O vacancy near the interface of monoclinic HfO2(001) on amorphous SiO2, 5.9 Å into the monoclinic HfO2 from interface 1, at a site bonded to 3 Hf, Fermi level at the VBM of monoclinic HfO2, against O2 molecules; HISS (remark: one site in one model; not checked against measurements); defect formation energy in charge state +2 -1.85 eV; defect formation energy in charge state +1 2.29 eV; defect formation energy in charge state 0 6.98 eV; defect formation energy in charge state -1 13.17 eV; defect formation energy in charge state -2 19.55 eV